Computed values

* Na4H3F (space group No. 221), uniaxial [110] strain of +1%: PET-OMat-S (machine-learned potential) strain energy per atom 0.223 meV/atom, σ_uniaxial (tensile > 0) 0.513 GPa
* Ta2PdSe6, 2D sheet, uniaxial strain εyy = -0.8%, y in-plane and ⊥ shortest lattice vector: MACE-MPA-0 (machine-learned potential) strain energy per atom 0.582 meV/atom, σ2D (uniaxial, tensile positive) -0.653 N/m
* AuIn2Sn2Sb (space group No. 160), (0001) biaxial strain, ε = +2.4%: PET-MAD-S 1.6 (machine-learned potential) strain energy per atom 5.709 meV/atom, direction-averaged in-plane stress σip (positive for tension) 1.325 GPa
* Hf4ZrSe10, 2D sheet, ε_biax = +1.2% in plane: PET-OMAD-S (machine-learned potential) strain energy per atom 2.470 meV/atom, mean in-plane stress (σxx + σyy)/2 (negative in compression) 0.813 N/m